Computed values

Crystal	Symmetry	Method	DOS near E_F (about ±0.4 eV) [states/eV per atom]
Pd3InAs	P1	DFT-r2SCAN	0.365